Calculated properties

Within r²SCAN, the Mössbauer hyperfine parameters of 193Ir in CaYIr$_2$Al in Imm2 is found to have a Mössbauer quadrupole splitting of iridium of -6.47 mm/s, a V$_{zz}$(Ir) of -41.1 ×10²¹ V/m² and an asymmetry parameter of the electric field gradient at Ir of 0.35.
The Mössbauer hyperfine parameters of 193Ir in Y$_4$Fe$_3$IrSi$_4$ in P-4m2 was studied in r²SCAN, where its Mössbauer quadrupole splitting of iridium equals 1.66 mm/s, its V$_{zz}$(Ir) equals 10.5 ×10²¹ V/m² and its asymmetry parameter of the electric field gradient at Ir equals 0.35.